We ran rev-vdW-DF2 on adsorbed RuCl2 on the Ru/Si-terminated (110) surface of CsCl-type RuSi and found that its d_min(Ru–Si), adsorbate Ru to surface Si is 2.29 Å, its d_min(Ru_ads-Ru_surf) is 2.81 Å, its d_min(Cl–Ru), adsorbate Cl to surface Ru is 2.48 Å and its Ru–Cl bond length in the adsorbate is 2.31 Å.